Calculated properties

| Formula | Symmetry | System | Method | Néel temperature in the mean-field approximation (linear response) [K] |
|---|---|---|---|---|
| Sc2MnFeSi2 | Pmc2_1 | transition: Néel | r²SCAN linear response, mean field | 790 |